First-principles data

r²SCAN gives Sc2Mn3Si5 [Ibam] an average volume of scandium atoms by Bader partitioning of 10.7 Å^3, an average volume of manganese atoms by Bader partitioning of 13.0 Å^3 and an average volume of silicon atoms by Bader partitioning of 16.4 Å^3.

r2SCAN shifted to the HSE06 gap gives K2NF7 [P-1] a refractive index at 589 nm in a direction 25° from the a axis of 1.34, a refractive index n in the crystallographic c direction at λ = 589 nm of 1.34 and an index of refraction at 589 nm for polarization perpendicular to the ac-plane of 1.56.

r²SCAN gives Ba<sub>2</sub>CuIn<sub>3</sub> [Cm] a heat of formation of -0.43 eV atom⁻¹.

r²SCAN predicts that Na3Ir(NO2)6 [R-3m] has an average volume of sodium atoms by Bader partitioning of 8.5 Å^3, an average volume of iridium atoms by Bader partitioning of 13.7 Å^3, an average volume of nitrogen atoms by Bader partitioning of 7.4 Å^3 and an average volume of oxygen atoms by Bader partitioning of 15.3 Å^3.

r2SCAN+rVV10 predicts that C<sub>15</sub>H<sub>13</sub>ClN<sub>2</sub>O<sub>2</sub> [P-1] has a m<sub>h</sub>* along c of 2.3 m₀ and a hole effective mass m<sub>h</sub>* at 16° to the [110] axis of 7.9 m₀.

r2SCAN+rVV10 gives BaLa2Te4 [Cmcm] a La quadrupolar coupling magnitude of 26.4 MHz and a maximum lanthanum nuclear quadrupole resonance (NQR) frequency of 5.59 MHz.

r2SCAN+rVV10 gives Ba<sub>3</sub>CeS<sub>7</sub> [Imm2] an n-type DOS effective mass of 27 m₀, a N<sub>c</sub> at 300 K of 3.6e+21 cm⁻³, a spacing of the two lowest CBs of 0.00 eV, a m<sub>h</sub>* of 2.3 m₀, a hole density-of-states effective mass of 3.2 m₀ and an effective density of states in the valence band at 300 K of 1.5e+20 cm⁻³.

r²SCAN predicts that SrRu<sub>2</sub>IrGa<sub>4</sub> [R-3m] has a Ru quadrupolar coupling magnitude of 11.6 MHz and a maximum ruthenium nuclear quadrupole resonance (NQR) frequency of 3.49 MHz.

r²SCAN predicts that Yb3TlN [Pm-3m] has a N_5d(E<sub>F</sub>) of Yb in states/(eV·Yb atom) of 0.39, a N_4f(E<sub>F</sub>) of Yb in states/(eV·Yb atom) of 3.32, a N_6s(E<sub>F</sub>) of Tl in states/(eV·Tl atom) of 0.010, a N_6p(E<sub>F</sub>) of Tl in states/(eV·Tl atom) of 0.54 and a N_2p(E<sub>F</sub>) of N in states/(eV·N atom) of 0.16.

r²SCAN predicts that CuInTiSe<sub>3</sub> [P2<sub>1</sub>/m] has an α<sub>s</sub> (opaque sample) of 59 %, a visible light transmittance of a 10 nm film of 31 %, a spectral width of the hyperbolic regime of 0.00 eV and an average interband ε₂ between 800 and 2500 nm of 7.7.

r2SCAN+rVV10 shifted to the HSE06 gap gives CuTcCl<sub>6</sub> [C2/m] a refractive index in the long-wavelength limit of 2.16, an electronic contribution to the dielectric constant of 4.65, an optical constant n at 589 nm of 2.39, an optical birefringence (λ → ∞) of 0.128, a refractive-index anisotropy at 589 nm of 0.202 and a direct absorption onset at α = 1 μm⁻¹ of 2.17 eV.

r²SCAN predicts that LaSc<sub>2</sub>Au<sub>3</sub> [P4/mmm] has a number of electrons in occupied 5d states per Au atom of 9.6 and a mean energy of the filled gold 5d states measured from the Fermi level of -5.13 eV.